Computed values

## dissociative attachment process e + GeHF → F⁻ + GeH in the gas phase
B2GP-PLYP-D3(BJ)//ωB97X-D3(BJ) results
remark: not checked against measurements
thermochemical threshold energy at 0 K: 1.91 eV